Simulation summary

Q: What does HSE06 give for orthorhombic In<sub>4</sub>GaP<sub>3</sub>Bi<sub>2</sub> in Imm2 (remark: doubtful: it includes the strain energy of another functional's geometry)?
A: The enthalpy of formation is -0.2 eV per atom.

Task: estimate the r2SCAN result for tetragonal Nb<sub>4</sub>Mn in I4/m ((001) biaxial strain, ε = +1%).
Answer: lattice strain perpendicular to the (001) planes -0.973 %